Compound; Symmetry; Functional; Result
Ba2TmO3F; P4/nmm; r2SCAN; basal-plane hole effective mass 0.99 m₀
PbIn2Cl4; Pbam; r2SCAN+rVV10; "hole effective mass along a 0.40 m₀; c-axis hole effective mass 0.41 m₀; b-axis hole effective mass 0.92 m₀"
AuI7; P-1; r2SCAN+rVV10; "mh* at 13° from [1−11] 0.35 m₀; mh* at 17° from [110] 1.3 m₀; mh* at 2° from [1−1−1] 6.9 m₀"
Rb5ErHfMo6O24; R-3c; r2SCAN; "basal-plane hole effective mass 33 m₀; c-axis hole effective mass 5.7 m₀"
ScAmO3; Pnma; r2SCAN; "b-axis hole effective mass 3.2 m₀; hole effective mass along a 3.6 m₀; c-axis hole effective mass 4.9 m₀"
C8H5Cl2NO2S4; P-1; r2SCAN+rVV10; "mh* (17° from c) 1.7 m₀; mh* at 2° from [110] 7.1 m₀; mh* at 18° from [1−10] 8.4 m₀"
T2-MgAl2C2; -; r2SCAN; "basal-plane hole effective mass 1.7 m₀; c-axis hole effective mass 0.28 m₀"
CsNaTc2O8; R-3m; r2SCAN; "basal-plane hole effective mass 5.6 m₀; c-axis hole effective mass 8.9 m₀"
Sc3NpS6; P21/m; r2SCAN; "b-axis hole effective mass 0.58 m₀; m* of holes at 18° from the normal to (001) 7.8 m₀; hole effective mass mh* at 18° from [100] 21 m₀"
SrB2O(OH)6·2H2O; P-1; r2SCAN+rVV10; "mh* (11° from a*) 12 m₀; mh* (10° from c) 19 m₀; hole effective mass mh* at 7° from the b* axis 33 m₀"
YNiF5; C2/c; r2SCAN+U; hole effective mass mh* at 19° from [100] 22 m₀
SrWN3; C2/m; r2SCAN; "hole effective mass mh* at 5° from [100] 0.92 m₀; b-axis hole effective mass 3.8 m₀; m* of holes at 5° from the normal to (001) 4.7 m₀"
LaCrUO6; P-31c; r2SCAN+U; basal-plane hole effective mass 3.6 m₀
SiI2Br; C2/m; r2SCAN+rVV10; "b-axis hole effective mass 2.4 m₀; mh* at 4° from [101] 2.4 m₀; m*h (∥ [10−1]) 6.0 m₀"
K2Fe2CrSe4; C2/m; r2SCAN; "hole effective mass along a 0.35 m₀; b-axis hole effective mass 3.4 m₀"
Zn(NH3)CO3; Pna21; r2SCAN+rVV10; "b-axis hole effective mass 3.3 m₀; hole effective mass along a 5.8 m₀; c-axis hole effective mass 6.6 m₀"
ZnNiCr4O8; Cm; r2SCAN+U; "hole effective mass mh* at 5° from [100] 5.6 m₀; b-axis hole effective mass 8.1 m₀; m* of holes at 5° from the normal to (001) 22 m₀"
LiCuMnO4; Imma; r2SCAN+U; "b-axis hole effective mass 0.92 m₀; c-axis hole effective mass 2.6 m₀; hole effective mass along a 6.3 m₀"
Ga2SnCl8; C2/m; r2SCAN+rVV10; "mh* at 10° from [101] 2.8 m₀; mh* at 24° from [10−1] 3.3 m₀; b-axis hole effective mass 9.9 m₀"
Fr2KH3; Immm; r2SCAN+rVV10; "c-axis hole effective mass 0.63 m₀; b-axis hole effective mass 0.86 m₀; hole effective mass along a 1.4 m₀"
C12H10BrCuN6; P-1; r2SCAN+rVV10; mh* at 14° from [011] 34 m₀
Sr5As3H; P63/mcm; r2SCAN+rVV10; "basal-plane hole effective mass 0.40 m₀; c-axis hole effective mass 0.17 m₀"
Na4Cr3VSe8; R-3m; r2SCAN; "basal-plane hole effective mass 3.0 m₀; c-axis hole effective mass 4.1 m₀"
Ni5P6TeO24; R3; r2SCAN+U; basal-plane hole effective mass 7.3 m₀